First-principles data

SrLa$_3$Au$_4$ (#123), neutral vacancy on the lanthanum sublattice (V$_{La}$) (site 1 of 3), 32-atom simulation cell, with respect to the elemental phases; BEEF-vdW (remark: doubtful: it includes the strain energy of another functional's geometry); formation energy 1.41 eV
La$_8$Ir$_3$PdAu$_4$ (#166), neutral vacancy on the lanthanum sublattice (V$_{La}$) (next to 3 Au, 2 Ir and 1 Pd), 32-atom simulation cell, with respect to the elemental phases; PET-MAD-S 1.6 (machine-learned potential); formation energy 2.56 eV
SrCa$_2$Zn$_2$Ga$_2$ (#166), neutral zinc-on-gallium antisite defect (Zn$_{Ga}$), 28-atom simulation cell, with respect to the elemental phases; r2SCAN; formation energy 0.72 eV
MgCuSi (P31m), neutral Mg vacancy, 27-atom cell, from the pure elements; r2SCAN; formation energy 1.53 eV
RuIn$_2$BiO$_8$ (#65), neutral vacancy on the indium sublattice (V$_{In}$), 24-atom simulation cell, with respect to the elemental phases; HSE06 (remark: doubtful: it includes the strain energy of another functional's geometry); formation energy 8.02 eV
LaAg$_6$Al$_2$ (#123), neutral vacancy on the lanthanum sublattice (V$_{La}$), 36-atom simulation cell, with respect to the elemental phases; SCAN (remark: doubtful: it includes the strain energy of another functional's geometry); formation energy 4.39 eV
Mg$_2$YPd$_5$ (#139), neutral nitrogen at an interstitial site (N$_{i}$), 32-atom simulation cell, with respect to the elemental phases; PBEsol; formation energy 0.88 eV
Cs$_2$ZnS$_2$ (#72), neutral vacancy on the cesium sublattice (V$_{Cs}$), 30-atom simulation cell, with respect to the elemental phases; HSE06 (remark: doubtful: it includes the strain energy of another functional's geometry); formation energy 3.03 eV
BaCaCu$_2$Si$_2$ (#164), neutral interstitial calcium (Ca$_{i}$), 24-atom simulation cell, with respect to the elemental phases; PBEsol; formation energy 2.29 eV
Ir$_3$PtAl$_4$ (#123), neutral vacancy on the platinum sublattice (V$_{Pt}$), 32-atom simulation cell, with respect to the elemental phases; PET-OMat-S (machine-learned potential); formation energy 1.65 eV
LaRhPdGa$_2$ (#129), neutral palladium-on-rhodium antisite defect (Pd$_{Rh}$), 30-atom simulation cell, with respect to the elemental phases; mBEEF (remark: doubtful: it includes the strain energy of another functional's geometry); formation energy 0.13 eV
Al (#157), neutral aluminum vacancy (V$_{Al}$) (site 3 of 4), 54-atom simulation cell, with respect to the elemental phases; EAM (force field); formation energy 0.82 eV
Zr$_2$Sn$_2$S$_7$Se (#6), neutral vacancy on the sulfur sublattice (V$_{S}$) (site 5 of 5), 24-atom simulation cell, with respect to the elemental phases; rVV10; formation energy 1.12 eV
ZrRuCoGa (F-43m), neutral Ga vacancy, 32-atom cell, from the pure elements; PBEsol; formation energy 4.35 eV
Co3Cu3Te8 (R-3m), neutral Cu-on-Te antisite (next to 2 Co and 2 Cu), 28-atom cell, from the pure elements; PBEsol; formation energy 2.12 eV
CaLa$_2$O$_4$ (#227), neutral vacancy on the calcium sublattice (V$_{Ca}$), 28-atom simulation cell, with respect to the elemental phases; HSE06 (remark: doubtful: it includes the strain energy of another functional's geometry); formation energy 10.39 eV
LaRhC$_2$ (#76), neutral vacancy on the lanthanum sublattice (V$_{La}$), 32-atom simulation cell, with respect to the elemental phases; r2SCAN+rVV10+SOC (remark: doubtful: it includes the strain energy of another functional's geometry); formation energy 5.87 eV
Ta3Ru2Al (P4/mmm), neutral Ta vacancy (next to 4 Al, 4 Ru and 4 Ta), 24-atom cell, from the pure elements; SOGGA (remark: doubtful: it includes the strain energy of another functional's geometry); formation energy 2.53 eV
Ba$_2$Pt$_3$Ga (#25), neutral vacancy on the barium sublattice (V$_{Ba}$) (next to 4 Ga and 8 Pt), 24-atom simulation cell, with respect to the elemental phases; r2SCAN+SOC (remark: doubtful: it includes the strain energy of another functional's geometry); formation energy 3.82 eV
TlGeI$_3$ (#62), neutral vacancy on the thallium sublattice (V$_{Tl}$), 40-atom simulation cell, with respect to the elemental phases; r2SCAN+SOC (remark: doubtful: it includes the strain energy of another functional's geometry); formation energy 1.59 eV
Hf$_2$ZrNb$_2$S$_{10}$ (#156), neutral lithium at an interstitial site (Li$_{i}$), 45-atom simulation cell, with respect to the elemental phases; HSE06+D3(BJ) (remark: doubtful: it includes the strain energy of another functional's geometry); formation energy -2.07 eV
Pb6S2Se3Te (P-1), neutral Se vacancy (site 2 of 2), 36-atom cell, from the pure elements; PBEsol; formation energy 2.16 eV
RbCrCl$_3$ (#2), neutral interstitial chlorine (Cl$_{i}$), 30-atom simulation cell, with respect to the elemental phases; HSE06 (remark: not the ground state); formation energy -0.60 eV
CdZn$_3$S$_3$Se (#8), neutral sulfur-on-selenium antisite defect (S$_{Se}$), 32-atom simulation cell, with respect to the elemental phases; MACE-MPA-0+D3(BJ) (machine-learned potential); formation energy -0.24 eV